crystal & system & method & remark & solute segregation energy, referenced to a substitutional site in bulk Rh (negative values favour segregation) [eV] \\
\hline
chlorine solute at the Σ7 CSL symmetric tilt boundary (321)[-111] in fcc rhodium & Rh-site substitution, d = 1.5 Å from the GB plane, GB area per solute 0.81 nm² & r²SCAN & this method missed its lab check & -0.87 \\